Q: What does r²SCAN give for an O atom (bonded to 2 In and 1 Ga; 2.79 Å from the defect) at interstitial H (charge -1; as H on metal; nearest metals In at 1.7 Å, Ga at 2.9 Å, In at 2.9 Å, Ga at 3.4 Å and Ga at 3.5 Å) in amorphous InGaZnO4 of low density (5.53 g/cm³) (remark: such values missed their lab check; a learned potential made the glass; usually not the lowest form at this charge; includes a lasting rearrangement of the glass)?
A: The ¹⁷O quadrupole coupling constant (C_Q) is 4.08 MHz and the EFG asymmetry parameter η is 0.20.